Computed values

Task: estimate the MACE-MPA-0 (machine-learned potential) result for hexagonal La2O2S in P-3m1.
Answer: lowest optical phonon at the zone centre (negative if imaginary) 86.28 cm⁻¹

Q: What does MACE-MPA-0 (machine-learned potential) give for InGaScAs₃ in I4mm?
A: The lowest optical phonon at the zone centre (negative if imaginary) is 37.30 cm⁻¹.

Task: estimate the r2SCAN+rVV10 result for Hf₂SSe₃ in P3m1 (+2% biaxial strain in the (0001) plane).
Answer: lowest optical phonon at the zone centre (negative if imaginary) 21.04 cm⁻¹

Q: What does PET-OMat-S (machine-learned potential) give for Ru3NiSi4 in R3?
A: The lowest optical phonon at the zone centre (negative if imaginary) is 117.9 cm⁻¹.

Q: What does GFN1-xTB (tight binding) give for hcp Ti (+1% biaxial strain in the (0001) plane)?
A: The lowest optical phonon at the zone centre (negative if imaginary) is 153.7 cm⁻¹.

Task: estimate the SevenNet-l3i5 (machine-learned potential) result for CaHfO2S in P4/mmm (at 6 GPa).
Answer: lowest optical phonon at the zone centre (negative if imaginary) -224.4 cm⁻¹

Task: estimate the EAM (force field) result for TaMo₂ in P-3m1.
Answer: lowest optical phonon at the zone centre (negative if imaginary) 124.5 cm⁻¹

Q: What does DFT (PBE) give for AlNbO₄ in P-4m2 (at 5 GPa)?
A: The lowest optical phonon at the zone centre (negative if imaginary) is -25.46 cm⁻¹.

Q: What does r2SCAN meta-GGA give for Cs₂MoNaF₆ in Fm-3m (+2.4% biaxial strain in the (111) plane)?
A: The lowest optical phonon at the zone centre (negative if imaginary) is 68.87 cm⁻¹.

Task: estimate the DFT (PBEsol) result for wurtzite ZnS.
Answer: lowest optical phonon at the zone centre (negative if imaginary) 65.13 cm⁻¹, mean electronic relative permittivity 5.990, long-wavelength refractive index (mean over directions) 2.447 and birefringence (extraordinary less ordinary index) 0.025
When ZnS (phase not stated) is measured, the electronic permittivity is 5.2. When ZnS (wurtzite, P63mc) is measured, the size of the birefringence is 0.02. When ZnS (zincblende, F-43m) is measured, the refractive index is 2.36 (single crystal, n0).

Task: estimate the PET-MAD-S 1.6 (machine-learned potential) result for Cu2AsF in P-4m2.
Answer: lowest optical phonon at the zone centre (negative if imaginary) -59.12 cm⁻¹

Q: What does PET-MAD-S 1.6 (machine-learned potential) give for InGa2P2Sb in P3m1?
A: The lowest optical phonon at the zone centre (negative if imaginary) is 39.99 cm⁻¹.

Task: estimate the MACE-MPA-0 (machine-learned potential) result for PtCoAl₄ in P4/mmm.
Answer: lowest optical phonon at the zone centre (negative if imaginary) 105.5 cm⁻¹

Task: estimate the MACE-MPA-0 (machine-learned potential) result for La2Cu2Ag in P4/mbm.
Answer: lowest optical phonon at the zone centre (negative if imaginary) 47.69 cm⁻¹

Q: What does PET-MAD-S 1.6 (machine-learned potential) give for GaAlBN₃ in P3m1 (at 2.5 GPa)?
A: The lowest optical phonon at the zone centre (negative if imaginary) is 149.7 cm⁻¹.

Task: estimate the DFT (PBE) result for cubic SrHfO3 in Pm-3m.
Answer: lowest optical phonon at the zone centre (negative if imaginary) -37.60 cm⁻¹

Task: estimate the rSCAN result for Ca₃CS in Pm-3m.
Answer: lowest optical phonon at the zone centre (negative if imaginary) -107.8 cm⁻¹

Q: What does DFT (PBE) give for wurtzite InSb?
A: The lowest optical phonon at the zone centre (negative if imaginary) is 30.01 cm⁻¹.

Task: estimate the DFT (PBEsol) result for CdHgZnSe₃ in P3m1.
Answer: lowest optical phonon at the zone centre (negative if imaginary) 24.78 cm⁻¹

Q: What does DFT (PBE) give for Mg2ZrTiO6 in Amm2?
A: The lowest optical phonon at the zone centre (negative if imaginary) is -102.5 cm⁻¹, the mean electronic relative permittivity is 3.797 and the long-wavelength refractive index (mean over directions) is 1.949.

Task: estimate the DFT (PBE) result for rocksalt AgCl (+0.8% biaxial strain in the (111) plane).
Answer: lowest optical phonon at the zone centre (negative if imaginary) 87.20 cm⁻¹

Q: What does DFT (PBEsol) give for Pb₃SnSTe₃ in P4/mmm?
A: The lowest optical phonon at the zone centre (negative if imaginary) is -71.73 cm⁻¹.

Q: What does SevenNet-0+D3(BJ) (machine-learned potential) give for Pb₃HfTi₂O₉ in Cmmm?
A: The lowest optical phonon at the zone centre (negative if imaginary) is -175.7 cm⁻¹.

Task: estimate the PET-OMat-S (machine-learned potential) result for TaCoCu in Imma.
Answer: lowest optical phonon at the zone centre (negative if imaginary) -43.64 cm⁻¹